{"compound": "a-In–Ga–Zn–O with cation ratio In:Ga:Zn = 4:2:3", "system": "Ga atom (neighbours O at 1.83, 1.88, 1.89 and 2.28 Å; nearest metal Zn at 2.83 Å; 1.8 Å from the defect) at an O vacancy (charge +1; the missing O was bonded to 1 In and 2 Ga; nearest metals Ga at 1.8 Å, In at 1.9 Å, Ga at 2.9 Å, In at 3.0 Å and Zn at 3.3 Å)", "method": "LAK on r2SCAN geometries", "remark": "a learned potential made the glass; this form is never the stable one in HSE06", "s-like net spin within the atom's PAW radius [electrons]": 0.033, "p contribution to the atom's net spin in its projector augmented-wave (PAW) sphere [electrons]": 0.061, "d component of the site-projected spin magnetisation (PAW sphere) [electrons]": 0.013}
{"compound": "a-In–Ga–Zn–O with cation ratio In:Ga:Zn = 2:1:2", "system": "H atom (neighbours Zn at 1.75 Å (which has 4 O), Zn at 1.82 Å (3 O); nearest O at 2.33 and 2.44 Å) with the most spin in its sphere at interstitial H (charge 0; as H on metal; nearest metals Zn at 1.7 Å, Zn at 1.8 Å, In at 2.9 Å, In at 3.3 Å and In at 3.5 Å)", "method": "LAK on r2SCAN geometries", "remark": "a learned potential made the glass; the structure isn't a minimum in HSE06; this form is never the stable one in HSE06", "s-like net spin within the atom's PAW radius [electrons]": 0.193}
{"compound": "amorphous form of InGaZnO4", "system": "In atom (neighbours O at 2.07, 2.08, 2.15, 2.17 and 2.18 Å; nearest metal In at 3.19 Å; 4.97 Å from the defect) at an O vacancy (charge +1; the missing O was bonded to 2 In, 1 Ga and 1 Zn; nearest metals In at 2.1 Å, In at 2.2 Å, Ga at 2.4 Å, Zn at 2.5 Å and In at 3.2 Å)", "method": "r2SCAN meta-GGA", "remark": "a learned potential made the glass; this form is never the stable one in HSE06", "s-like net spin within the atom's PAW radius [electrons]": 0.002, "p contribution to the atom's net spin in its projector augmented-wave (PAW) sphere [electrons]": 0.000, "d component of the site-projected spin magnetisation (PAW sphere) [electrons]": 0.001}
{"compound": "a-In–Ga–Zn–O with cation ratio In:Ga:Zn = 1:1:2", "system": "In atom (neighbours O at 2.05, 2.09, 2.11, 2.14 and 2.18 Å; nearest metal Zn at 3.03 Å; 4.65 Å from the defect) at an O vacancy (charge +1; the missing O was bonded to 1 In and 2 Ga; nearest metals Ga at 1.8 Å, Ga at 1.8 Å, In at 2.3 Å, Zn at 3.1 Å and Ga at 3.4 Å)", "method": "LAK on r2SCAN geometries", "remark": "a learned potential made the glass; this form is never the stable one in HSE06", "s-like net spin within the atom's PAW radius [electrons]": 0.002, "p contribution to the atom's net spin in its projector augmented-wave (PAW) sphere [electrons]": 0.003, "d component of the site-projected spin magnetisation (PAW sphere) [electrons]": 0.002}